First-principles data

r2SCAN+U gives BaCuCr$_2$O$_8$ (barium copper chromium oxide) [P-1] a mean spins with what they induce (Cu) of 1 μB. r2SCAN+U gives NiPt$_3$O$_6$ (nickel platinum oxide) [Cmmm] a mean spins with what they induce (Ni) of 2 μB. r2SCAN+U predicts that NbFeEuCaO$_6$ [F-43m] has a mean spins with what they induce (Eu) of 6.98 μB and a mean spins with what they induce (Fe) of 4.96 μB. r²SCAN predicts that Ti$_2$VAl$_3$ intermetallic [Cmmm] has a mean spins with what they induce (V) of 1.06 μB. r2SCAN+U predicts that InFeTeO$_6$ [P4$_2$nm] has a mean spins with what they induce (Fe) of 5 μB. r2SCAN+U gives Ba4Sn3MoO12 [I4/mmm] a mean spins with what they induce (Mo) of 2 μB. r2SCAN+U+rVV10 gives TlCrCl$_3$ (thallium chromium chloride) [Pnma] a mean spins with what they induce (Cr) of 4 μB. r²SCAN predicts that LaMn$_2$C$_2$ (lanthanum manganese carbide) [Fddd] has a mean spins with what they induce (Mn) of 2.28 μB. r2SCAN+rVV10 predicts that VSeBr [C2/m] has a mean spins with what they induce (V) of 2 μB. r2SCAN+U predicts that CaCrF6 [R-3] has a mean spins with what they induce (Cr) of 2 μB. r2SCAN+U gives Li$_2$MnVP$_2$O$_8$ [P2$_1$/m] a mean spins with what they induce (Mn) of 5 μB and a mean spins with what they induce (V) of 3 μB. r2SCAN+U gives InMnCl$_2$F [P4/mmm] a mean spins with what they induce (Mn) of 5 μB. r²SCAN predicts that TiMnRhAl [I-4m2] has a mean spins with what they induce (Mn) of 3.83 μB. r2SCAN+U+rVV10 gives C$_6$H$_{20}$CuMnO$_{16}$ [P-1] a mean spins with what they induce (Cu) of 1 μB and a mean spins with what they induce (Mn) of 5 μB. r2SCAN+U+rVV10 gives Co$_2$FeCl$_6$ (cobalt iron chloride) [Ibam] a mean spins with what they induce (Co) of 3 μB and a mean spins with what they induce (Fe) of 4 μB. r2SCAN+U gives KCrW$_2$O$_8$ (potassium chromium tungsten oxide) [P-3m1] a mean spins with what they induce (Cr) of 3 μB. r²SCAN gives TiMnO$_3$-I a mean spins with what they induce (Mn) of 4.95 μB. r²SCAN gives Ba4TaP4 [P42/nmc] a mean spins with what they induce (Ba) of 0.20 μB and a mean spins with what they induce (Ta) of 0.14 μB. r²SCAN predicts that CoAs [Pnma] has a mean spins with what they induce (Co) of 0.34 μB. r²SCAN gives TiV$_2$ intermetallic [I4/mmm] (remark: With all its spins parallel, the crystal lies 99 meV per spin above this order in r2SCAN, which is far less than in the model. So its spins don't follow the model, and none of these values can be relied on) a mean spins with what they induce (V) of 2.19 μB. r²SCAN gives MgZnPdF$_6$ (magnesium zinc palladium fluoride) [P-31c] a mean spins with what they induce (Pd) of 2 μB. r2SCAN+U predicts that BaCaNiF$_6$ (barium calcium nickel fluoride) [P-31c] has a mean spins with what they induce (Ni) of 2 μB. r²SCAN gives Rb$_2$NaAgF$_6$ (rubidium sodium silver fluoride) [Fm-3m] a mean spins with what they induce (Ag) of 2 μB. r²SCAN predicts that Sr$_4$Fe$_3$ReO$_{12}$ (strontium iron rhenium oxide) [Im-3m] has a mean spins with what they induce (Fe) of 4.75 μB.